Computed values

crystal & method & remark & lowest-barrier direction's hop activation energy [eV] \\
\hline
lone Ag ad-atom on Cu(111) & RPBE & the same calculation in r2SCAN+rVV10 missed its lab check on barriers & 0.037 \\